First-principles data

According to r²SCAN ΔSCF, a Hf atom (bonded to 1 H at 1.95 Å, 5 O at 2.01 to 2.50 Å and 1 N at 2.52 Å; bonded to the added H; 2.6 Å into the monoclinic HfO2(010) from the electrode's outer plane) at H on O's site (1.8 Å into the monoclinic HfO2(010) from the electrode's outer plane) in a stack of TiN(001)/m-HfO2(010)/TiN(001) stack (remark: atoms' shifts narrowly missed their lab check; one small model of the interface; the stack has a lower, rebuilt form; a final state screened by an electron from the metal, up to 1 eV under the poorly screened one; the oxide's binding energies are probably too high) has a Hf 4f binding energy relative to gas-phase HfF4 (solid referenced to the Fermi level, gas to the vacuum level) of -8.13 eV.